Computed values

VTi<sub>2</sub>O<sub>6</sub> (#136), neutral Va<sub>V</sub>, cell size N<sub>atoms</sub> = 36 | r2SCAN0 | calculated width of the largest electronic gap close to E<sub>F</sub> 2.270 eV | calculated occupied-unoccupied gap 0.000 eV | largest local spin magnetic moment μ<sub>spin</sub> 0.125 Bohr magnetons
KLi2As (Pmmn) | hybrid DFT (HSE06) | calculated smallest valence-to-conduction band gap at the same k-point 1.362 eV
ZrAgScS<sub>4</sub> (#74) | MGGAC | electron band mass 0.48 m_0
Bi<sub>2</sub>CaO<sub>4</sub> (#43) | DFT (LDA) | average volume per atom 16 Å^3/atom